Computed values

formula, case, theory, remark, result
cluster of 6 Ti atoms on a MoSe2 monolayer, "lowest-energy structure found, unreacted with the surface", r²SCAN+rVV10, this method missed its lab check; rests on an intact structure that is metastable against reacting with the surface, "energy per atom to break the cluster up completely into isolated adatoms on the surface 1.20 eV; energy required to detach a single atom from the cluster onto the bare surface as an isolated adatom 1.58 eV; energy per metal atom referenced to the bulk phase of the metal 1.71 eV; binding energy per atom relative to free atoms (positive = bound) 3.16 eV; E_frag (4 + 2 atoms, fragments adsorbed) 2.28 eV; E_frag (3 + 3 atoms, fragments adsorbed) 1.09 eV"
"2-atom Zn cluster on bare NiSi(010), in the setting Pnma, whose b is the shortest axis", "energetically lowest form found, including reactive binding to the surface", RPBE, "the same calculation in r2SCAN+rVV10 missed its lab check; it reacts with the surface, and a lower structure may well be missing; the thin slab distorts; the surface is metastable, as it has a lower form", energy per atom to break the cluster up completely into isolated adatoms on the surface -0.04 eV; energy per metal atom referenced to the bulk phase of the metal -0.39 eV; binding energy per atom relative to free atoms (positive = bound) 1.13 eV
In_2 cluster on the clean GaAs(110) surface, "lowest-energy structure found, unreacted with the surface", HSE06+D3(BJ)//r²SCAN+rVV10, the same calculation in r2SCAN+rVV10 missed its lab check; the flat form isn't level, energy per atom to break the cluster up completely into isolated adatoms on the surface 0.11 eV; energy required to detach a single atom from the cluster onto the bare surface as an isolated adatom 0.23 eV; binding energy per atom relative to free atoms (positive = bound) 2.24 eV
adsorbed Sn cluster of size n = 2 on Ir(111), "lowest-energy structure found, unreacted with the surface", GGA-PBEsol, the same calculation in r2SCAN+rVV10 missed its lab check, energy per atom to break the cluster up completely into isolated adatoms on the surface 0.05 eV; energy required to detach a single atom from the cluster onto the bare surface as an isolated adatom 0.10 eV
Sn_4 cluster on the clean ZrN(100) surface, "lowest-energy structure found, unreacted with the surface", GGA-PBEsol, the same calculation in r2SCAN+rVV10 missed its lab check, "energy per atom to break the cluster up completely into isolated adatoms on the surface -0.01 eV; energy required to detach a single atom from the cluster onto the bare surface as an isolated adatom -0.05 eV; E_frag (2 + 2 atoms, fragments adsorbed) -0.13 eV"
adsorbed Sn cluster of size n = 5 on Rh(111), "lowest-energy structure found, unreacted with the surface", r²SCAN+rVV10, this method missed its lab check; the program warned about an electronic state; the slab's magnetism may be an artefact, "energy per atom to break the cluster up completely into isolated adatoms on the surface 0.09 eV; energy required to detach a single atom from the cluster onto the bare surface as an isolated adatom 0.10 eV; binding energy per atom relative to free atoms (positive = bound) 5.01 eV; E_frag (3 + 2 atoms, fragments adsorbed) 0.11 eV"
Nb_3 cluster on β-Si3N4(10-10) with 4.5 NH2 and 4.5 NH groups per nm², "lowest-energy structure found, unreacted with the surface", rev-vdW-DF2, the same calculation in r2SCAN+rVV10 missed its lab check; rests on an intact structure that is metastable against reacting with the surface; the flat form isn't level, energy per atom to break the cluster up completely into isolated adatoms on the surface 2.46 eV; energy per metal atom referenced to the bulk phase of the metal 3.06 eV
"3-atom Ru cluster on clean Si(100), p(2×2) asymmetric-dimer reconstruction", "energetically lowest form found, including reactive binding to the surface", rev-vdW-DF2, "the same calculation in r2SCAN+rVV10 missed its lab check; an atom lies within the surface; the lowest form lies wholly beneath the top layer; it reacts with the surface, and a lower structure may well be missing", energy per atom to break the cluster up completely into isolated adatoms on the surface -0.74 eV; energy per metal atom referenced to the bulk phase of the metal 0.20 eV
adsorbed Re cluster of size n = 5 on Cu(111), "lowest-energy structure found, unreacted with the surface", r²SCAN+rVV10, this method missed its lab check, "energy per atom to break the cluster up completely into isolated adatoms on the surface 2.30 eV; energy required to detach a single atom from the cluster onto the bare surface as an isolated adatom 2.49 eV; energy per metal atom referenced to the bulk phase of the metal 2.53 eV; binding energy per atom relative to free atoms (positive = bound) 5.43 eV; E_frag (3 + 2 atoms, fragments adsorbed) 3.61 eV"
"Al_2/(2×1)-O/W(110) (θ_O = 0.5 ML, O at 3-fold hollow sites)", "energetically lowest form found, including reactive binding to the surface", GGA-PBEsol, "the same calculation in r2SCAN+rVV10 missed its lab check; it reacts with the surface, and a lower structure may well be missing", energy per atom to break the cluster up completely into isolated adatoms on the surface 0.54 eV; energy per metal atom referenced to the bulk phase of the metal -0.13 eV; binding energy per atom relative to free atoms (positive = bound) 3.94 eV
adsorbed Mg cluster of size n = 6 on Pt(111), "lowest-energy structure found, unreacted with the surface", r²SCAN+rVV10, "this method missed its lab check; a larger cell may hold a lower, longer shape; the program warned about an electronic state", "energy per atom to break the cluster up completely into isolated adatoms on the surface -0.31 eV; energy required to detach a single atom from the cluster onto the bare surface as an isolated adatom -0.46 eV; energy per metal atom referenced to the bulk phase of the metal -1.38 eV; binding energy per atom relative to free atoms (positive = bound) 3.20 eV; E_frag (4 + 2 atoms, fragments adsorbed) -0.59 eV; E_frag (3 + 3 atoms, fragments adsorbed) -0.76 eV"
a 6-atom Ti cluster on bare β-Mo2N(001), "lowest form found, unreacted with the surface", r²SCAN+rVV10, this method missed its lab check; rests on an intact structure that is metastable against reacting with the surface; the slab's magnetism may be an artefact, energy per atom to break the cluster up completely into isolated adatoms on the surface 0.62 eV; energy required to detach a single atom from the cluster onto the bare surface as an isolated adatom 1.03 eV
Rh_2 on clean Si0.5Ge0.5(100) p(2×2) (buckled-dimer reconstruction), "energetically lowest form found, including reactive binding to the surface", rev-vdW-DF2, "the same calculation in r2SCAN+rVV10 missed its lab check; an atom lies within the surface; the lowest form lies wholly beneath the top layer; it reacts with the surface, and a lower structure may well be missing", energy per atom to break the cluster up completely into isolated adatoms on the surface 0.45 eV; energy per metal atom referenced to the bulk phase of the metal 0.11 eV
"a 5-atom Nb cluster on bare cubic TaN(100), distorted", "lowest form found, unreacted with the surface", r²SCAN+rVV10, "this method missed its lab check; rests on an intact structure that is metastable against reacting with the surface; the slab's magnetism may be an artefact; a soft, vacancy-free slab, unlike the real crystal", "energy per atom to break the cluster up completely into isolated adatoms on the surface 1.52 eV; energy required to detach a single atom from the cluster onto the bare surface as an isolated adatom 1.49 eV; energy per metal atom referenced to the bulk phase of the metal 1.13 eV; binding energy per atom relative to free atoms (positive = bound) 5.63 eV; E_frag (3 + 2 atoms, fragments adsorbed) 2.51 eV"
"Mn_3/(2×1)-O/Mo(110) (θ_O = 0.5 ML, O at 3-fold hollow sites)", "energetically lowest form found, including reactive binding to the surface", RPBE, "the same calculation in r2SCAN+rVV10 missed its lab check; it reacts with the surface, and a lower structure may well be missing", energy per atom to break the cluster up completely into isolated adatoms on the surface 0.76 eV; binding energy per atom relative to free atoms (positive = bound) 2.81 eV
Mo_2/m-WO3(001) (clean surface), "lowest-energy structure found, unreacted with the surface", GGA-PBEsol, the same calculation in r2SCAN+rVV10 missed its lab check; an atom lies within the surface; may include a change of the surface itself; rests on an intact structure that is metastable against reacting with the surface, energy per atom to break the cluster up completely into isolated adatoms on the surface -0.55 eV; energy required to detach a single atom from the cluster onto the bare surface as an isolated adatom -1.09 eV
"6-atom Cu cluster on clean Ge(100), p(2×2) asymmetric-dimer reconstruction", "lowest-energy structure found, unreacted with the surface", GGA-PBEsol, the same calculation in r2SCAN+rVV10 missed its lab check; an atom lies within the surface; includes the cost of raising sunken adatoms to the surface; rests on an intact structure that is metastable against reacting with the surface, energy per atom to break the cluster up completely into isolated adatoms on the surface -0.17 eV
In_3 cluster on the clean W-terminated WC(0001) surface, "lowest-energy structure found, unreacted with the surface", RPBE, the same calculation in r2SCAN+rVV10 missed its lab check, energy per atom to break the cluster up completely into isolated adatoms on the surface 0.22 eV; energy required to detach a single atom from the cluster onto the bare surface as an isolated adatom 0.45 eV; binding energy per atom relative to free atoms (positive = bound) 2.52 eV
Ni_2 cluster on the clean RuO2(110) surface, "lowest-energy structure found, unreacted with the surface", r²SCAN+rVV10, this method missed its lab check; rests on an intact structure that is metastable against reacting with the surface; the slab's magnetism may be an artefact, energy per atom to break the cluster up completely into isolated adatoms on the surface 0.38 eV; energy required to detach a single atom from the cluster onto the bare surface as an isolated adatom 0.76 eV; energy per metal atom referenced to the bulk phase of the metal 1.10 eV; binding energy per atom relative to free atoms (positive = bound) 3.75 eV
a 2-atom Sn cluster on bare wurtzite ZnO(10-10), "lowest form found, unreacted with the surface", rev-vdW-DF2, the same calculation in r2SCAN+rVV10 missed its lab check; rests on an intact structure that is metastable against reacting with the surface, energy per atom to break the cluster up completely into isolated adatoms on the surface 0.36 eV; energy required to detach a single atom from the cluster onto the bare surface as an isolated adatom 0.72 eV
adsorbed Fe cluster of size n = 5 on Ti(0001), "lowest-energy structure found, unreacted with the surface", GGA-PBEsol, "the same calculation in r2SCAN+rVV10 missed its lab check; includes a change of the slab's own moment; a larger cell may hold a lower, longer shape; the program warned about an electronic state; the slab's magnetism may be an artefact; its magnetic state differs between methods", energy per atom to break the cluster up completely into isolated adatoms on the surface 0.07 eV; energy required to detach a single atom from the cluster onto the bare surface as an isolated adatom 0.20 eV; energy per metal atom referenced to the bulk phase of the metal 0.32 eV; binding energy per atom relative to free atoms (positive = bound) 5.33 eV